Calculated properties

With SCAN+rVV10, we obtain for C1 Si5 (P3m1, trigonal) (P = 6 GPa) a density of states N(E) averaged over approximately EF ± 0.2 eV of 0.101 states/eV per atom.
With r2SCAN, we obtain for Mo4 Zr1 (R-3m, rhombohedral) a density of states N(E) averaged over approximately EF ± 0.2 eV of 0.525 states/eV per atom.
With PBEsol, we obtain for Ru1 Sn2 (I4/mcm, tetragonal) a density of states N(E) averaged over approximately EF ± 0.2 eV of 0.639 states/eV per atom, a directionally averaged bare plasma frequency of 5.425 eV, a basal-plane Drude plasma energy ħω_p of 5.804 eV, an ωp ∥ c of 4.576 eV, a ⟨ρλ⟩ (orientational average) of 10.64 10⁻¹⁶ Ω m² and a resistivity–mean free path product in the basal plane of 9.709 10⁻¹⁶ Ω m².
With r2SCAN, we obtain for MgYIr4 (F-43m) a density of states N(E) averaged over approximately EF ± 0.2 eV of 0.867 states/eV per atom.
Calculations on Al6 Ta1 Ti1 (P4/mmm, tetragonal) with vdW-DF-cx yield a density of states N(E) averaged over approximately EF ± 0.2 eV of 0.280 states/eV per atom.
Calculations on ordered MgCd1.5Zn0.5Sc (P-4m2, tetragonal) with SG4 yield a density of states N(E) averaged over approximately EF ± 0.2 eV of 0.375 states/eV per atom.
Calculations on Co4 Mn1 Pd1 (P2/m, monoclinic) with LDA yield a density of states N(E) averaged over approximately EF ± 0.2 eV of 0.944 states/eV per atom, a degree of spin polarisation around EF of -50.06 % and a largest local magnetic moment (spin contribution) of 3.332 μ_B.
With SOGGA, we obtain for Bi1 Ca1 Sn2 (P4/mmm, tetragonal) a density of states N(E) averaged over approximately EF ± 0.2 eV of 0.525 states/eV per atom.
Calculations on Sr2Au2ZnSi5 (Amm2) with LDA (VWN) yield a density of states N(E) averaged over approximately EF ± 0.2 eV of 0.372 states/eV per atom.
Calculations on C1 Hf2 N2 Nb1 (I4/mmm, tetragonal) with r²SCAN-L yield a density of states N(E) averaged over approximately EF ± 0.2 eV of 0.289 states/eV per atom.
Calculations on Ag2 Al1 Ba1 Mg1 (I-4m2, tetragonal) with PBEsol yield a density of states N(E) averaged over approximately EF ± 0.2 eV of 0.567 states/eV per atom, an isotropic shear modulus μ (Hill approximation) of 14.63 GPa, a polycrystalline Young's modulus (Hill) of 39.92 GPa, a C11 of 63.53 GPa, a C12 of 41.74 GPa and a C13 of 42.73 GPa.
Calculations on LaCoP (I41md) (+1.6% biaxial strain in the (001) plane, other dimensions held) with HSE06 yield a density of states N(E) averaged over approximately EF ± 0.2 eV of 0.533 states/eV per atom, a strain energy of 7.802 meV per atom and a mean biaxial stress (tension positive) of 4.038 GPa.